Calculated properties

Formula; Symmetry; Method; Maximum refractive index over all polarization directions at a wavelength of 450 nm
RaYInO4; Pca21; r2SCAN with the gap of HSE06, with independent particles; 2.09
Sr5Nb4O15; P-3c1; r2SCAN with the gap of HSE06, with independent particles; 2.22
Ba3ZnTa2O9; P-3m1; r2SCAN with the gap of HSE06, with independent particles; 2.15
SrLaInO4; Pca21; r2SCAN with the gap of HSE06, with independent particles; 2.03
CaSnO3; R-3; r2SCAN with the gap of HSE06, with independent particles; 1.91
wolframite-type magnesium tungsten oxide; P2/c; r2SCAN with the gap of HSE06, with independent particles; 2.24
columbite-type stannic oxide; -; r2SCAN with the gap of HSE06, with independent particles; 2.05